## interstitial H near the interface of amorphous HfO2 on monolayer WSe2, 0.4 Å into the monolayer WSe2 from interface 2, bonded to 1 O at charge +1, bonded to 1 Hf at charge -1
HISS results
remark: one site in one model; a metastable level in HSE06; the same calculation in HSE06 missed its lab check
(0/-1) charge transition level above the VBM of monolayer WSe$_{2}$: 0.82 eV

## near-interface Se vacancy with one extra N atom in the a-Al$_{2}$O$_{3}$/1L WSe$_{2}$ stack, 1.6 Å inside the WSe$_{2}$ monolayer, measured from interface 1
r²SCAN+rVV10 results
remark: one site in one model; includes a wider rearrangement of the stack; the same calculation in HSE06 missed its lab check
(0/-1) charge transition level above the VBM of monolayer WSe$_{2}$: 0.30 eV